1. GeSe₂(010) surface [Fdd2], 9.8 Å slab: TPSS (remark: doubtful: it includes the strain energy of another functional's geometry) surface formation energy 0.17 J m⁻²
2. AuCuAl₄(110) surface [Cmme], 6.6 Å slab: EAM (force field) surface formation energy 1.03 J m⁻²
3. α-quartz SiO2 [P3121], (0001) surface, 5.5 Å film: DFT-PBE (remark: doubtful: it includes the strain energy of another functional's geometry) surface formation energy 2.19 J m⁻² [lab value: SiO2 (quartz, P3121): mean surface energy 0.78 J/m² (powder)]
4. AgAl₃(001) surface [C2/m], 9.9 Å slab: vdW-DF-cx (remark: doubtful: it includes the strain energy of another functional's geometry) surface formation energy 1.11 J m⁻²
5. TaCu [R-3m], (10-10) surface, 4.0 Å film: EAM (force field) surface formation energy 2.11 J m⁻²
6. InGaAlSb3 [Imm2], (100) surface, 6.7 Å film: PET-OMat-S (machine-learned potential) surface formation energy 0.45 J m⁻²
7. L12 LaTl3 [Pm-3m], (111) surface, 11.1 Å film: PW91 (remark: doubtful: it includes the strain energy of another functional's geometry) surface formation energy 0.52 J m⁻²
8. TiGeO4 [Cmmm], (010) surface, 16.3 Å film: DFT-r2SCAN (remark: doubtful: it includes the strain energy of another functional's geometry) surface formation energy 1.18 J m⁻²
9. fcc Ru(001) surface, 5.6 Å slab: DFT-r2SCAN (remark: doubtful: it includes the strain energy of another functional's geometry) surface formation energy 3.26 J m⁻²
10. TiSi(010) surface [Cmmm], 10.3 Å slab: DFT-PBEsol surface formation energy 1.40 J m⁻²
11. ZnSiN₂(112̄0) surface [P3m1], 9.2 Å slab: DFT-PBE surface formation energy 0.90 J m⁻²
12. In2AlSb3 [I-4m2], (100) surface, 9.2 Å film: DFT-PBE surface formation energy 0.40 J m⁻²
13. orthorhombic IrSi(001) surface, 12.5 Å slab: MACE-MPA-0 (machine-learned potential) surface formation energy 2.11 J m⁻²
14. Cs₂ZrPAs(100) surface [Immm], 10.3 Å slab: PET-OMat-S (machine-learned potential) surface formation energy 0.21 J m⁻²
15. Hf₂TiN₃(001) surface [Immm], 9.4 Å slab: DFT-PBEsol surface formation energy 3.08 J m⁻²
16. ZB GaAs(110) surface, 8.1 Å slab: DFT-PBEsol (remark: doubtful: it includes the strain energy of another functional's geometry) surface formation energy 0.71 J m⁻² [lab value: surface energy 0.86 J/m² (zinc-blende, (110) face)]
17. ε-Ag3Sn [Pmmn], (001) surface, 10.5 Å film: optB88-vdW surface formation energy 0.83 J m⁻²
18. SrIn2 [P63/mmc], (10-11) surface, 7.6 Å film: RPBE+D3 (remark: doubtful: it includes the strain energy of another functional's geometry) surface formation energy 0.87 J m⁻²
19. Si₂CGe(110) surface [Pmn2₁], 9.2 Å slab: DFT-PBE (remark: doubtful: it includes the strain energy of another functional's geometry) surface formation energy 1.26 J m⁻²
20. SrCuNiAs₂(100) surface [I4̄m2], 4.1 Å slab: DFT-PBE (remark: doubtful: it includes the strain energy of another functional's geometry) surface formation energy 0.70 J m⁻²
21. PdNi(001) surface [C2/m], 8.6 Å slab: DFT (LDA) (remark: doubtful: it includes the strain energy of another functional's geometry) surface formation energy 2.42 J m⁻²
22. Sc₃Y₂N₅(110) surface [I4/mmm], 9.4 Å slab: DFT-PBE surface formation energy 0.91 J m⁻²
23. WGeSi(110) surface [I4mm], 11.6 Å slab: revPBE (remark: doubtful: it includes the strain energy of another functional's geometry) surface formation energy 1.84 J m⁻²
24. ZrSiTe(100) surface [P4/nmm], 3.7 Å slab: rSCAN (remark: doubtful: it includes the strain energy of another functional's geometry) surface formation energy 0.95 J m⁻²